With BLYP, we obtain for trigonal Al2Nb3HfC2 in P3m1, #156 (remark: doubtful: it includes the strain energy of another functional's geometry) an E_f of -0.6 eV/atom.
Calculations on ZrCoBi in F-43m with DFT (PBEsol) yield an atomic volume of 19 Å³ per atom.
Calculations on the (11-20) surface of CaZnO2 in R-3m (6.4 Å film) with DFT (PBEsol) yield a CBM depth below vacuum of 2.6 eV.
Calculations on orthorhombic In2TeS(100) in Pmn21, #31 (slab thickness = 8.4 Å) with revTPSS yield a CBM depth below vacuum of 4.3 eV.
With PBE+D3(BJ), we obtain for Se substituting for Br in CdI2-type MgBr2 in P-3m1 (under -0.5% of biaxial strain in the (0001) plane, 1 in 18) a lattice parameter a of 3.795 Å, a unit cell dimension c of 6.218 Å, an average of the 3 shortest interatomic distances from the doping site of 2.607 Å and a relative change in volume per atom of -1.029 %.
Calculations on the (010) surface of MoP2 in Cmc21 (11.1 Å film) with DFT (PBEsol) yield a mean distance to the closest neighbouring atom of 2.264 Å, a vertical distance between the film's topmost and bottommost nuclei of 10.07 Å and a smallest interatomic separation of 2.150 Å.
Calculations on a two-dimensional structure of hexagonal BiTeCl in P63mc, #186 (3 layers thick) with RPBE+D3 (remark: doubtful) yield an E_vac − E_VBM of 6.8 eV.
Calculations on a two-dimensional structure of 2H-VS2 in P63/mmc, #194 (4 layers thick) with PBE+D3(BJ) yield a density of electronic states g(E) within roughly 0.2 eV on either side of the Fermi level of 0.389 states/eV per atom, a spin polarization near the Fermi level of -29.06 % and a highest spin magnetic moment among all atomic sites of 0.781 μ_B.
Calculations on monoclinic CoIrSi2(001) in P21, #4 (slab thickness = 13.9 Å) with DFT (PBE) yield a surface energy of 1.5 J/m2.
Calculations on Al2SbAs in P-4m2 with PBE+D3 yield an atomic volume of 26 Å³ per atom.
With PBE+D3(BJ), we obtain for sulfur-site phosphorus in 3R-Ta2CS2 in R-3m, #166 (1 of 14 replaced) an energy of substitution of 1.7 eV.
Calculations on orthorhombic In3CuNi2 in Cmmm, #65 with DFT (PBE) (remark: doubtful: the average over energy may be far from the value at the Fermi level itself, and can even change the other way) yield a density of electronic states g(E) within roughly 0.4 eV on either side of the Fermi level of 0.467 states/eV per atom.
Calculations on tetragonal Au4V(110) in I4/m, #87 (slab thickness = 13.6 Å) with DFT (PBEsol) yield a total magnetic moment per atom of 0.5 Bohr magnetons per atom.
Calculations on a neutral vacant yttrium site (site 1 of 2) in monoclinic InSc3Y2N6 in Cm, #8 (24-atom supercell, elemental reference states) with WC (remark: doubtful: it includes the strain energy of another functional's geometry) yield a formation energy E_f of 9.1 eV.
Calculations on a two-dimensional structure of monoclinic Sn2SSe in P21/m, #11 (thickness 1 layer) with GLLB-SC yield an effective mass of electrons of 0.22 m_0.
With HSEsol, we obtain for rhombohedral MgCaS2(10-10) in R-3m, #166 (slab thickness = 5.6 Å) an E_vac − E_VBM of 5.3 eV.